DFT results

When Cs2Li4Br3Cl3 [I222, #23] is calculated with HISS+SOC, the bulk modulus is 20 GPa.

We ran AM05 on NiCuAg3 [Cm, #8] (under 8 GPa) and found that its density of states within about 0.2 eV of the Fermi level is 0.420 states/eV per atom.